Simulation summary

KH2PO2 (space group C2/c) was studied in r2SCAN, where its electrons per atom (filled shells, O 2p) equals 5.1 and its band centre from the valence band top (filled shells, O 2p) equals -1.84 eV. Within r2SCAN, Nb2Au2Al (space group Cmmm) is found to have a states at the Fermi level of 0.72 per eV per atom. Rb2NaAgSe2 (rubidium sodium silver selenide) (space group Ibam) was studied in r2SCAN+rVV10, where its formation energy equals -1.04 eV per atom. CoRh5Ga4 intermetallic (space group P4/mmm) was studied in r2SCAN, where its mean Bader charge (Co) equals 0.48 e, its mean Bader charge (Rh) equals -0.64 e and its mean Bader charge (Ga) equals 0.68 e. Within r2SCAN+rVV10, barium hypophosphite (Ba(H2PO2)2) (space group Ccce) is found to have a quadrupole coupling size (O) of 4.81 MHz and a highest NQR line (O) of 1.44 MHz. TmCo4B (space group P6/mmm) was studied in r2SCAN, where its interband ε2 (0.5 eV) equals 71, its interband ε2 (0.75 eV) equals 57, its interband ε2 (1 eV) equals 50, its interband ε2 (1.25 eV) equals 38, its interband ε2 (1.5 eV) equals 31 and its interband ε2 (2 eV) equals 23. Mg6Cu2In intermetallic (space group Immm) was studied in r2SCAN, where its width of hyperbolic range equals 0.00 eV and its mean interband ε2 from 800 to 2500 nm equals 83. Tl6SeSF2 (space group P1) was studied in r2SCAN+rVV10, where its field gradient Vzz (Se) equals -7.94 ×10²¹ V/m², its field gradient's asymmetry (Se) equals 0.04, its field gradient Vzz (S) equals 1.80 ×10²¹ V/m², its field gradient's asymmetry (S) equals 0.67, its quadrupole coupling size (S) equals 3.02 MHz and its highest NQR line (S) equals 1.62 MHz. Within r2SCAN, the 119Sn Mössbauer spectrum of In3Ga2Sn3 (space group Immm) is found to have a mean isomer shift against CaSnO3 or SnO2 of 2.80 mm/s. Within r2SCAN, Y2WCrC3 (yttrium tungsten chromium carbide) (space group Cm) is found to have an electrons per atom (filled shells, Y 4d) of 2.0, an electrons per atom (filled shells, W 5d) of 4.7, an electrons per atom (filled shells, Cr 3d) of 5.0, a band centre from the Fermi level (filled shells, Cr 3d) of -2.54 eV, an electrons per atom (filled shells, C 2p) of 3.3 and a band centre from the Fermi level (filled shells, C 2p) of -3.72 eV. CsMgCoH6 (space group P312) was studied in r2SCAN, where its gap slope with pressure equals 49.6 meV/GPa, its calculated gap slope with log volume equals -1.56 eV, its calculated least direct gap slope with log volume equals -1.26 eV and its hydrostatic bulk modulus equals 31.5 GPa. Within r2SCAN, Sc5Co4Sn intermetallic (space group P4/mmm) is found to have a mean Bader charge (Sc) of 1.41 e, a mean Bader charge (Co) of -1.48 e and a mean Bader charge (Sn) of -1.14 e. Within r2SCAN, Ca2Pd2Si (space group Fdd2) is found to have an interband ε2 (3 eV) of 6.8 and an interband ε2 (5 eV) of 5.7. Within r2SCAN+U, vanadium trioxide (V2O3) (space group C2/c) is found to have a magnetic moment of 0.00 μB per atom. Sr2EuCu2RuO8 (space group P4/mmm) was studied in r2SCAN+U, where its quadrupole coupling size (Cu) equals 57.7 MHz, its highest NQR line (Cu) equals 28.9 MHz, its field gradient Vzz (Ru) equals -13.3 ×10²¹ V/m², its field gradient's asymmetry (Ru) equals 0.00, its quadrupole coupling size (Ru) equals 148 MHz and its highest NQR line (Ru) equals 44.5 MHz. C12H16N2O4S2 (space group P2_1) was studied in r2SCAN+rVV10 shifted to the HSE06 gap, where its refractive index at long wavelengths equals 1.76, its electronic permittivity equals 3.11, its refractive index at 589 nm equals 1.81, its birefringence at long wavelengths equals 0.233, its birefringence at 589 nm equals 0.269 and its Abbe number equals 22. Ta2NbRu intermetallic (space group P4/mmm) was studied in r2SCAN, where its states at the Fermi level per eV per atom of its element (Ta 5d) equals 0.29, its states at the Fermi level per eV per atom of its element (Nb 4d) equals 0.47 and its states at the Fermi level per eV per atom of its element (Ru 4d) equals 0.33. Within r2SCAN, TbGa6 intermetallic (space group P4/nbm) is found to have a resistivity times mean free path along worst axis of 59.4 ×10⁻¹⁶ Ω m². Within r2SCAN, Ca2Cu5Au5 intermetallic (space group Pmmm) is found to have a mean interband ε2 from 800 to 2500 nm of 23. Sc5Ni2Cu (space group I4/mcm) was studied in r2SCAN, where its resistivity times mean free path along worst axis equals 28.1 ×10⁻¹⁶ Ω m² and its spin polarisation of current equals -2 %. TmAuSn (space group F-43m) was studied in r2SCAN, where its distance to the next valence band equals 0.00 eV. Within r2SCAN+rVV10, C14H8CuN6O2 (space group P-1) is found to have an other spins edge below the valence band top of 0.72 eV and an other spins edge above the conduction band bottom of 0.04 eV. Within r2SCAN, Ba4Sb2SiS11 (space group Cmc2_1) is found to have a r2SCAN gap without the coupling of 1.83 eV. MgAuAl intermetallic (space group P-62m) was studied in r2SCAN, where its calculated band gap equals 0.00 eV. silicon dioxide (SiO2) (space group Pmma) was studied in r2SCAN shifted to the HSE06 gap, where its refractive index at long wavelengths equals 1.39, its electronic permittivity equals 1.94, its refractive index at 589 nm equals 1.40, its birefringence at long wavelengths equals 0.002, its birefringence at 589 nm equals 0.002 and its Abbe number equals 87. Experimentally, SiO2 (quartz) has a refractive index of 1.544 (white light). Experimentally, SiO2 (quartz, P3121) has a size of the birefringence of 0.009 (amethyst quartz). Experimentally, SiO2 (α-quartz, P3121) has an electronic permittivity of 2.4. Ca2MgPd5Zn2 intermetallic (space group P4/mbm) was studied in r2SCAN, where its interband ε2 (3 eV) equals 7.0 and its interband ε2 (5 eV) equals 4.8. Within r2SCAN, Ni3AgSb8 (nickel silver antimonide) (space group R-3) is found to have a mean Bader charge (Ni) of -0.26 e, a mean Bader charge (Ag) of -0.25 e and a mean Bader charge (Sb) of 0.13 e. Pd5AuZn6 (space group Cmmm) was studied in r2SCAN, where its nearest neighbours (Pd–Zn) equals 2.63 Å and its nearest neighbours (Au–Zn) equals 2.71 Å. Pd3Cu2Zn (space group P4/mmm) was studied in r2SCAN, where its mean Bader charge (Pd) equals -0.33 e, its mean Bader charge (Cu) equals 0.23 e and its mean Bader charge (Zn) equals 0.51 e. Pt(PO4)(OH) (space group P-1) was studied in r2SCAN, where its distance to the next valence band equals 0.10 eV. Ca5Rh2Sn intermetallic (space group I4/mcm) was studied in r2SCAN, where its interband ε2 (0.5 eV) equals 20, its interband ε2 (0.75 eV) equals 19, its interband ε2 (1 eV) equals 29, its interband ε2 (1.25 eV) equals 27, its interband ε2 (1.5 eV) equals 20 and its interband ε2 (2 eV) equals 16. Within r2SCAN+rVV10, Sr2Au2Bi intermetallic (space group P4/mbm) is found to have a states at Fermi level with spin-orbit coupling of 0.38 per eV per atom.